At the WC level, Pt3ZnS5O (space group Amm2) (remark: doubtful: it includes the strain energy of another functional's geometry) shows a ΔE_mix vs. Cmmm Pt3ZnO6 and Cmmm Pt3ZnS6 of 47.42 meV per atom.